Simulation summary

Q: What does DFT (PBEsol) give for Cu<sub>12</sub>K<sub>3</sub>Te<sub>16</sub>Tl<sub>5</sub> (No. 123)?
A: The formation energy per atom is -0.21 eV atom⁻¹.

Task: estimate the G₀W₀@r2SCAN (with r2SCAN's spin-orbit coupling added) result for Bi<sub>2</sub>Cs<sub>2</sub>Sn (No. 72).
Answer: computed lowest direct G₀W₀ quasiparticle gap including SOC 0.88 eV and computed G0W0+SOC direct–fundamental gap difference 0.00 eV